Calculated properties

crystal	space group	functional	remark	m_e* [m_e]
NbRuAs (niobium ruthenium arsenide)	F-43m	rSCAN	-	0.30
Y3Sc2InN6 (yttrium scandium indium nitride)	P4/mmm	DFT-r2SCAN	-	0.27
Mg3SeTe2	I-4m2	DFT-PBEsol	-	0.19
RbKCdTe2 (rubidium potassium cadmium telluride)	I-4m2	mBEEF	-	0.20
SnSiO4	P63	r2SCAN+D3(BJ)	-	0.57
Cd2Sn2AsP3	C2	DFT-r2SCAN	-	0.05
Ni3V2O8	P-1	DFT-r2SCAN	-	2.08
Ba3Sr3Te2Se4	C2	optB88-vdW	doubtful	0.37
BaCdS2O8	R-3	DFT-r2SCAN	-	0.61
RbK2TeH	P4/mmm	LMBJ	-	0.54
Sb4S2Te3Se	Pm	r2SCAN+D3(BJ)	-	0.19
Ti3CO8	P1	HISS	-	2.93
PbSnSTe	P2/m	GAM	doubtful	0.15
AgCuAl2Te4 (silver copper aluminum telluride)	I-42m	GAM	-	0.08
BeHg2Zn2Se5	I-4m2	DFT-r2SCAN	-	0.09
SnGeO3	R3	rVV10	-	1.11
Zn7Se2Te5	R3m	DFT-r2SCAN	-	0.14
Sr2GaO3H	I4mm	DFT (LDA)	-	0.47
KAuSe (potassium gold selenide)	Cmcm	MS2	-	0.37
Ga4Ge4Te3S	Pm	r2SCAN+rVV10	-	0.16
SrAg2SiS4	I222	DFT-r2SCAN	-	0.29
thortveitite-type Co2As2O7	-	DFT-r2SCAN	doubtful	6.42
Ag2GaBS4	I-4	DFT-PBEsol	-	0.19
CaMgAsN3	P21	DFT-PBEsol	-	0.32